First-principles data

## MoTe$_2$, 2D sheet
r2SCAN meta-GGA results
IP: 5.03 eV

## ZrPtAs2Br2 (space group Pm)
rVV10 results
average distance from the As site to its first coordination shell: 2.550 Å

## K2PbSnBr6 (space group P4/mmm), at 0.5 GPa
DFT (PBE) results
lattice parameter a: 5.875 Å
lattice parameter c: 11.74 Å
density ρ: 3.620 g/cc
nearest-neighbor distance averaged over all atoms: 3.157 Å
shortest center-to-vertex distance in the Sn coordination polyhedron: 2.896 Å
largest Sn–ligand distance in the first coordination shell: 2.937 Å

## In3GaTeSe3 (space group P3m1), -1.2% biaxial strain in the (0001) plane
HSE06@PBE results
theoretical band gap: 1.09 eV